Simulation summary

Formula  Case  Method  Remark  Closest O(ads)–Mo(surf) contact [angstrom]  Closest Si(ads)–Mo(surf) contact [angstrom]  r(O–Si) within the adsorbate [angstrom]
SiO on the (110) surface of molybdenum precovered with 10.7 oxygen atoms per nm²  1.12 nm² surface supercell  rev-vdW-DF2  the layer has a lower arrangement that the search missed  2.09  2.65  1.75